| Crystal | Case | Theory | Remark | Quadrupole coupling C_Q of ¹⁷O [MHz] |
|---|---|---|---|---|
| InGaZnO4 (amorphous) | O atom (bonded to 1 In and 2 Ga; to 1 In, 2 Ga and 1 Zn without the defect; 2.49 Å from the defect) at an O vacancy (charge 0; the missing O was bonded to 2 In, 1 Ga and 1 Zn; nearest metals In at 2.0 Å, In at 2.1 Å, Ga at 2.4 Å, Zn at 2.4 Å and In at 3.2 Å) | HSE06 on r²SCAN geometries | such values missed their lab check; a learned potential made the glass | 4.46 |